When AuCu3-type GdSn₃ is calculated with PBEsol+U (remark: not the ground state), the magnetization M is 1.78 μ_B/atom. When tetragonal FePd₈ (space group #139) (↑↓↑↓ spin stacking of (101) planes) is calculated with PBEsol, the volume is 14.3 Å³/atom. When tetragonal BaSrFe₂O₆ (space group #123) (shear strain of +6.75% between the [001] and [100] directions) is calculated with HSE12s, the magnetization M is 0.80 μ_B/atom. We ran mBEEF on rhombohedral SrMg₂As₂O₈ (space group #148) (remark: doubtful) and found that its hole eff. mass (directional harmonic avg.) is 3.289 m_0. When orthorhombic Hf₂Zr₄MnSn₂ (space group #38) is calculated with r2SCAN, the calculated band gap is 0.00 eV. We ran r2SCAN on orthorhombic Pb₂Sn₄BeCdTe₈ (space group #69) and found that its crystallographic density Dx is 6.762 g/cm^3, its average nearest-neighbour interatomic distance is 2.961 angstrom, its a-axis lattice constant is 8.883 angstrom, its b is 12.72 angstrom, its c is 17.67 angstrom and its mean distance d_avg of the 6 nearest atoms from the Be site is 2.914 angstrom. We ran HSE12 on orthorhombic ordered MgTe₀.₂Se₀.₈ (space group #71) and found that its calculated band gap is 1.87 eV. We ran r2SCAN on Mg2Cd4Se2S3Te (space group Cm) and found that its volume is 27.2 Å³/atom.